Simulation summary

Compound, Case, Method, Remark, Isotropic ⁵⁷Fe hyperfine coupling a [MHz], Axial ⁵⁷Fe hyperfine coupling b (A∥ = a + 2b) [MHz]
hexagonal lanthana, "Fe atom occupying a La lattice site (FeLa), charge +2, spin 7/2, about Cs symmetry, nucleus: Fe with 4 O at 1.91 Å, part of the defect and with the most spin", hybrid DFT (HSE06), "transition-metal guests' couplings missed their lab check; the orbital term is left out, and may be large", -12.8, -0.02